Simulation summary

HISS gives trigonal ScPbIO$_6$ (P312, trigonal) a volume of 14.5 Å³/atom.